| crystal | symmetry | functional | E_f [eV per atom] |
|---|---|---|---|
| trigonal AgScTe2 | P3m1 | HSE06+D3 | -0.9 |
| hexagonal Ca2N | P6_3/mmc | r2SCAN+rVV10 | -0.9 |